Simulation summary

When a Cl atom (in Cl3Hf; bonded to Hf; Cl-Hf 2.33 Å) of reacted HfCl4 (split into Cl3Hf (on Al and Ru) and Cl (on Al and Ru)) on clean RuAl(110) slab (θ = 1.00 nm⁻²) is calculated with r2SCAN+rVV10 (remark: other products may be lower), the height relative to the topmost heavy atom of the surface before adsorption is 3.7 Å.
We ran r2SCAN+rVV10 on an F atom (bonded to Al of the surface; F-surface Al 1.66 Å) of reacted NF3 (split into N (on N) and 3 × F (on Al)) on clean AlN(10-10) slab (θ = 1.08 nm⁻²) (remark: other products may be lower) and found that its height relative to the topmost heavy atom of the surface before adsorption is 1.7 Å.
When a Cl atom (bonded to Hf; Cl-Hf 2.32 Å; one of 2 alike) of intact adsorbed HfCl4 on amorphous SiO2 with 4.1 Si-CH3 per nm² (coverage 0.69 per nm²) is calculated with r2SCAN+rVV10 (remark: one small patch, and a learned potential made the glass; at best metastable, as a reacted form is lower), the height relative to the topmost heavy atom of the surface before adsorption is 1.9 Å.
When an N atom (in C8H24N4Ta; bonded to 2 C and Ta; N-C 1.45 Å, N-Ta 2.05 Å) of the adsorbed product of the step Ta(NMe2)5 → Ta(NMe2)4* + NMe2* on bare amorphous InGaZnO4 (coverage 0.86 per nm²) is calculated with r2SCAN+rVV10 (remark: one small patch, and a learned potential made the glass; the product may have lower forms), the height relative to the topmost heavy atom of the surface before adsorption is 2.9 Å.
We ran r2SCAN+rVV10 on an N atom (in C8H22MoN4; bonded to 2 C and Mo, and to W of the surface; N-C 1.45 to 1.47 Å, N-Mo 2.20 Å, N-surface W 2.12 Å) of reacted Mo(NMe2)4 (split into C8H22MoN4 (on W) and 2 × H (on W)) on clean W(110) (θ = 0.88 nm⁻²) (remark: other products may be lower) and found that its height relative to the topmost heavy atom of the surface before adsorption is 2.2 Å.
When a Br atom (in Br3Hf; bonded to Hf, and to Hf of the surface; Br-Hf 2.66 Å, Br-surface Hf 2.87 Å) of the adsorbed product of the step O-H* + HfBr4 → O-HfBr3* + HBr on hydroxylated monoclinic HfO2(-111) surface (2.3 terminal OH/nm², 2.3 bridging OH/nm²) (θ = 0.76 nm⁻²) is calculated with r2SCAN+rVV10 (remark: the product may have lower forms), the height relative to the topmost heavy atom of the surface before adsorption is 1.1 Å.
We ran r2SCAN+rVV10 on an F atom (in C4HF5, which has no bond to the surface; bonded to C; F-C 1.32 Å; one of 4 alike) of reacted hexafluorobutadiene (split into C4HF5 (with H from the slab, with no bond to the surface) and HF (with H from the slab, with no bond to the surface)) on (111) surface of TiN with a full oxygen overlayer where the next nitrogen layer would lie and hydrogen on every third oxygen atom (θ = 1.08 nm⁻²) (remark: an idealized termination; other products may be lower) and found that its height relative to the topmost heavy atom of the surface before adsorption is 2.4 Å.
When an O atom (bonded to C; O-C 1.20 Å) of intact adsorbed CoCp(CO)2 on Ir(111), with a quarter layer of O in fcc hollows (2×2) (coverage 0.98 per nm²) is calculated with r2SCAN+rVV10 (remark: partly dissociated, with a bond stretched by over 18%; at best metastable, as a reacted form is lower; a bond of the surface opens), the height relative to the topmost heavy atom of the surface before adsorption is 2.0 Å.
When an F atom (in F3S; bonded to S; F-S 1.61 Å) of reacted SF6 (split into F3S (on Si) and 3 × F (on Si)) on p(2×2) asymmetric-dimer reconstruction of clean Si(100) (θ = 0.85 nm⁻²) is calculated with r2SCAN+rVV10 (remark: other products may be lower), the height relative to the topmost heavy atom of the surface before adsorption is 1.3 Å.
We ran r2SCAN+rVV10 on an F atom (bonded to Mo, and to Mo of the surface; F-Mo 2.14 Å, F-surface Mo 2.03 Å; one of 2 alike) of intact adsorbed MoF6 on clean Mo(110) (θ = 0.89 nm⁻²) (remark: at best metastable, as a reacted form is lower) and found that its height relative to the topmost heavy atom of the surface before adsorption is 2.1 Å.
We ran r2SCAN+rVV10 on a C atom (bonded to O and 2 C, and to Ru of the surface; C-O 1.42 Å, C-C 1.44 to 1.50 Å, C-surface Ru 2.11 Å) of intact adsorbed hexafluoroacetylacetone (enol) on clean Ru(0001) (θ = 0.99 nm⁻²) and found that its height relative to the topmost heavy atom of the surface before adsorption is 2.1 Å.
We ran r2SCAN+rVV10 on a Cl atom (bonded to Si, and to Mg of the surface; Cl-Si 2.27 Å, Cl-surface Mg 2.55 Å; one of 2 alike) of intact adsorbed Si2Cl6 on clean MgO(100) slab (θ = 0.71 nm⁻²) (remark: a bond of the surface opens) and found that its height relative to the topmost heavy atom of the surface before adsorption is 2.6 Å.